First-principles data

amorphous oxide of In and Ga in the atomic ratio 1:2, O atom (bonded to 2 In and 1 Ga; 3.38 Å from the defect) at an O vacancy holding two H (charge +2; as one H on metal and a hydroxyl; the missing O was bonded to 2 In and 1 Ga; nearest metals Ga at 1.9 Å, In at 2.3 Å, In at 2.4 Å, In at 3.4 Å and Ga at 3.5 Å)
functional: r2SCAN meta-GGA
remark: not checked against measurements; a learned potential made the glass; includes a lasting rearrangement of the glass; without the cell's charged background, about 0.2 eV higher per unit of positive charge; with the core hole its sign may differ
O 1s XPS binding energy shift (initial-state approximation) referenced to the mean of all O sites in the defect-free film: 0.48 eV
initial-state oxygen 1s core-electron binding energy minus that of the same atom without the defect: 0.81 eV

amorphous In-Ga oxide (In:Ga = 1:1), O atom (bonded to 2 In and 1 Ga; 2.88 Å from the defect) at an O vacancy holding two H (charge 0; as two H on metals; the missing O was bonded to 2 In and 2 Ga; nearest metals Ga at 2.2 Å, Ga at 2.2 Å, In at 2.3 Å, In at 2.8 Å and In at 3.4 Å)
functional: r2SCAN meta-GGA
remark: not checked against measurements; a learned potential made the glass; with the core hole its sign may differ
O 1s XPS binding energy shift (initial-state approximation) referenced to the mean of all O sites in the defect-free film: -0.11 eV
initial-state oxygen 1s core-electron binding energy minus that of the same atom without the defect: -0.04 eV

amorphous In-Ga-Zn oxide (In:Ga:Zn = 4:2:3), O atom (bonded to 2 Ga and 1 Zn; 3.17 Å from the defect) at an O vacancy holding one H (charge -1; as H on metal; the missing O was bonded to 2 In and 2 Zn; nearest metals In at 1.7 Å, In at 2.1 Å, Zn at 2.3 Å, Zn at 2.3 Å and In at 3.2 Å)
functional: r2SCAN meta-GGA
remark: not checked against measurements; a learned potential made the glass; metals trap two of the electrons, and in HSE06 such forms are almost never as stable as charge +1; without the cell's charged background, about 0.2 eV higher per unit of positive charge; with the core hole its sign may differ
O 1s XPS binding energy shift (initial-state approximation) referenced to the mean of all O sites in the defect-free film: 0.07 eV
initial-state oxygen 1s core-electron binding energy minus that of the same atom without the defect: -0.12 eV

amorphous oxide of In and Zn in the atomic ratio 2:1, O atom (bonded to 2 In and 2 Zn; 3.62 Å from the defect) at interstitial H (charge +1; as a hydroxyl; nearest metals In at 2.6 Å, Zn at 2.6 Å, In at 2.7 Å, In at 2.7 Å and In at 3.0 Å)
functional: r2SCAN meta-GGA
remark: not checked against measurements; a learned potential made the glass; includes a lasting rearrangement of the glass; without the cell's charged background, about 0.2 eV higher per unit of positive charge; with the core hole its sign may differ
O 1s XPS binding energy shift (initial-state approximation) referenced to the mean of all O sites in the defect-free film: 0.58 eV
initial-state oxygen 1s core-electron binding energy minus that of the same atom without the defect: 0.07 eV

amorphous oxide of Ga and Zn in the atomic ratio 1:1, O atom (bonded to 1 Ga and 2 Zn; 3.82 Å from the defect) at an O vacancy (charge +2; the missing O was bonded to 2 Ga and 1 Zn; nearest metals Ga at 2.0 Å, Ga at 2.1 Å, Zn at 2.5 Å, Ga at 3.3 Å and Ga at 3.4 Å)
functional: r2SCAN meta-GGA
remark: not checked against measurements; a learned potential made the glass; without the cell's charged background, about 0.2 eV higher per unit of positive charge; with the core hole its sign may differ
O 1s XPS binding energy shift (initial-state approximation) referenced to the mean of all O sites in the defect-free film: -0.51 eV
initial-state oxygen 1s core-electron binding energy minus that of the same atom without the defect: 0.00 eV

a-In–Ga–Zn–O with cation ratio In:Ga:Zn = 1:4:1, O atom (bonded to 1 In and 2 Ga; 2.74 Å from the defect) at interstitial H (charge -1; as H on metal; nearest metals Ga at 1.7 Å, Ga at 1.8 Å, Ga at 2.7 Å, Ga at 2.9 Å and Zn at 3.2 Å)
functional: r2SCAN meta-GGA
remark: not checked against measurements; a learned potential made the glass; usually not the lowest form at this charge; without the cell's charged background, about 0.2 eV higher per unit of positive charge; with the core hole its sign may differ
O 1s XPS binding energy shift (initial-state approximation) referenced to the mean of all O sites in the defect-free film: -0.02 eV
initial-state oxygen 1s core-electron binding energy minus that of the same atom without the defect: -0.23 eV

amorphous In-Zn oxide (In:Zn = 5:1), O atom (bonded to 3 In and 1 Zn; 2.95 Å from the defect) at an O vacancy holding two H (charge 0; as two H on metals; the missing O was bonded to 2 In and 1 Zn; nearest metals Zn at 2.0 Å, In at 2.2 Å, In at 2.5 Å, Zn at 2.7 Å and In at 3.5 Å)
functional: r2SCAN meta-GGA
remark: not checked against measurements; a learned potential made the glass; includes a lasting rearrangement of the glass; with the core hole its sign may differ
O 1s XPS binding energy shift (initial-state approximation) referenced to the mean of all O sites in the defect-free film: 0.21 eV
initial-state oxygen 1s core-electron binding energy minus that of the same atom without the defect: -0.38 eV

amorphous oxide of Ga and Zn in the atomic ratio 5:1, O atom (bonded to 3 Ga; 2.57 Å from the defect) at interstitial H (charge -1; as H on metal; nearest metals Ga at 1.5 Å, Ga at 2.5 Å, Ga at 2.8 Å, Ga at 2.9 Å and Ga at 2.9 Å)
functional: r2SCAN meta-GGA
remark: not checked against measurements; a learned potential made the glass; usually not the lowest form at this charge; includes a lasting rearrangement of the glass; without the cell's charged background, about 0.2 eV higher per unit of positive charge; with the core hole its sign may differ
O 1s XPS binding energy shift (initial-state approximation) referenced to the mean of all O sites in the defect-free film: -0.01 eV
initial-state oxygen 1s core-electron binding energy minus that of the same atom without the defect: -0.21 eV

amorphous oxide of Ga and Zn in the atomic ratio 1:5, O atom (neighbours Ga at 1.92 Å (which has 4 O), Zn at 1.97 Å (4 O), Zn at 2.05 Å (4 O), Zn at 2.13 Å (3 O); 2.51 Å from the defect) at an O vacancy holding one H (charge -1; as H on metal; the missing O was bonded to 1 Ga and 3 Zn; nearest metals Ga at 1.6 Å, Zn at 1.8 Å, Zn at 2.1 Å, Zn at 2.7 Å and Ga at 3.2 Å)
functional: r2SCAN meta-GGA
remark: not checked against measurements; a learned potential made the glass; metals trap two of the electrons, and in HSE06 such forms are almost never as stable as charge +1; without the cell's charged background, about 0.2 eV higher per unit of positive charge; with the core hole its sign may differ
O 1s XPS binding energy shift (initial-state approximation) referenced to the mean of all O sites in the defect-free film: 0.32 eV
initial-state oxygen 1s core-electron binding energy minus that of the same atom without the defect: -0.47 eV

amorphous oxide of Ga and Zn in the atomic ratio 1:2, O vacancy (charge +2)
functional: r2SCAN meta-GGA
remark: not checked against measurements; a learned potential made the glass; without the cell's charged background, about 0.2 eV higher per unit of positive charge; with the core hole its sign may differ; most sites include a lasting rearrangement of the glass
initial-state O 1s binding energy shift (averaged over O atoms within 4 Å of the defect, relative to the same atoms in the defect-free structure, mean of 31 sites): 0.15 eV
initial-state O 1s core-electron binding energy shift (ΔCEBE) from the same atoms in the defect-free host, averaged over O within 4 Å of the defect, minimum of 31 sites sampled: -0.22 eV
ΔBE(O 1s) (initial state, with defect minus without for the same atoms, mean over O at r ≤ 4 Å from the defect, max over 31 sites): 0.52 eV

amorphous InGaZnO4 generated with a cooling rate of 3 K/ps, O atom (bonded to 4 In; to 3 In without the defect; 3.93 Å from the defect) at an O vacancy (charge +2; the missing O was bonded to 2 In and 2 Zn; nearest metals Zn at 2.1 Å, In at 2.2 Å, In at 2.3 Å, Zn at 2.5 Å and Ga at 2.7 Å)
functional: r2SCAN meta-GGA
remark: not checked against measurements; a learned potential made the glass; includes a lasting rearrangement of the glass; without the cell's charged background, about 0.2 eV higher per unit of positive charge; with the core hole its sign may differ
O 1s XPS binding energy shift (initial-state approximation) referenced to the mean of all O sites in the defect-free film: -0.08 eV
initial-state oxygen 1s core-electron binding energy minus that of the same atom without the defect: 0.29 eV

amorphous oxide of In and Zn in the atomic ratio 1:5, O atom (bonded to 4 Zn; 3.15 Å from the defect) at an O vacancy (charge 0; the missing O was bonded to 4 Zn; nearest metals Zn at 1.7 Å, Zn at 1.8 Å, Zn at 1.9 Å, Zn at 2.1 Å and Zn at 3.2 Å)
functional: r2SCAN meta-GGA
remark: not checked against measurements; a learned potential made the glass; it may ionize in a larger cell; with the core hole its sign may differ
O 1s XPS binding energy shift (initial-state approximation) referenced to the mean of all O sites in the defect-free film: -0.12 eV
initial-state oxygen 1s core-electron binding energy minus that of the same atom without the defect: 0.06 eV

a-In–Ga–Zn–O with cation ratio In:Ga:Zn = 3:2:1, O atom (bonded to 2 In and 1 Ga; 3.44 Å from the defect) at an O vacancy holding one H (charge +1; as H on metal; the missing O was bonded to 2 In, 1 Ga and 1 Zn; nearest metals In at 2.0 Å, In at 2.1 Å, Ga at 2.7 Å, Zn at 2.9 Å and Zn at 3.0 Å)
functional: r2SCAN meta-GGA
remark: not checked against measurements; a learned potential made the glass; without the cell's charged background, about 0.2 eV higher per unit of positive charge; with the core hole its sign may differ
O 1s XPS binding energy shift (initial-state approximation) referenced to the mean of all O sites in the defect-free film: 0.04 eV
initial-state oxygen 1s core-electron binding energy minus that of the same atom without the defect: -0.06 eV

a-In–Ga–Zn–O with cation ratio In:Ga:Zn = 3:1:1, O atom (bonded to 2 In and 1 Ga; 3.87 Å from the defect) at an O vacancy holding one H (charge -1; as H on metal; the missing O was bonded to 4 In; nearest metals In at 2.2 Å, In at 2.3 Å, In at 2.5 Å, In at 2.6 Å and Ga at 3.5 Å)
functional: r2SCAN meta-GGA
remark: not checked against measurements; a learned potential made the glass; it may ionize in a larger cell; metals trap two of the electrons, and in HSE06 such forms are almost never as stable as charge +1; without the cell's charged background, about 0.2 eV higher per unit of positive charge; with the core hole its sign may differ
O 1s XPS binding energy shift (initial-state approximation) referenced to the mean of all O sites in the defect-free film: -0.39 eV
initial-state oxygen 1s core-electron binding energy minus that of the same atom without the defect: -0.42 eV

a-In–Ga–Zn–O with cation ratio In:Ga:Zn = 1:3:6, O atom (bonded to 4 Zn; 3.01 Å from the defect) at an O vacancy (charge +2; the missing O was bonded to 1 Ga and 2 Zn; nearest metals Zn at 2.3 Å, Zn at 2.4 Å, Ga at 2.5 Å, Zn at 2.9 Å and Ga at 3.0 Å)
functional: r2SCAN meta-GGA
remark: not checked against measurements; a learned potential made the glass; without the cell's charged background, about 0.2 eV higher per unit of positive charge; with the core hole its sign may differ
O 1s XPS binding energy shift (initial-state approximation) referenced to the mean of all O sites in the defect-free film: -0.14 eV
initial-state oxygen 1s core-electron binding energy minus that of the same atom without the defect: 0.28 eV

a-In–Ga–Zn–O with cation ratio In:Ga:Zn = 5:1:6, O atom (neighbours Zn at 1.94 Å (which has 3 O), Zn at 1.97 Å (4 O), Zn at 1.99 Å (3 O), Zn at 2.03 Å (4 O); 2.61 Å from the defect) at an O vacancy (charge 0; the missing O was bonded to 2 In and 2 Zn; nearest metals In at 1.7 Å, Zn at 1.7 Å, In at 2.4 Å, Zn at 2.7 Å and Zn at 3.1 Å)
functional: r2SCAN meta-GGA
remark: not checked against measurements; a learned potential made the glass; with the core hole its sign may differ
O 1s XPS binding energy shift (initial-state approximation) referenced to the mean of all O sites in the defect-free film: 0.52 eV
initial-state oxygen 1s core-electron binding energy minus that of the same atom without the defect: 0.49 eV